{"formula": "TiGe2 (111) [Fddd]/Sc2Te3 (001) [Fddd] interface", "xc": "r²SCAN+rVV10", "remark": "this method failed a lab check: work of separation", "W_sep [J/m²]": 0.72}